r2SCAN run on CrFe4Rh (space group F-43m) finished: first-neighbor distance r(Fe–Fe) = 2.37 Å, closest Cr–Fe contact distance = 2.79 Å, closest Fe–Rh contact distance = 2.79 Å
r2SCAN run on Sr2Ag5Ga5 (space group Pmmm) finished: electronic DOS at the Fermi energy = 0.35 per eV per atom
r2SCAN run on MnCm6Si2S14 (space group P3) finished: E_f = -1.82 eV atom⁻¹
HSE06 run on EuNbF6 (space group R-3m) finished: computed smallest direct gap = 1.15 eV